First-principles data

Calculations on Ti4AuIn3 [P4/mmm] (on the lattice of Zr4AuIn3) with r²SCAN yield a phonon-limited in-plane resistivity ρ_ab at 300 K of 50.98 μΩ-cm, a c-axis electron-phonon resistivity at 300 K of 89.52 μΩ-cm and a mean free path of electrons at 300 K of 3.076 nm.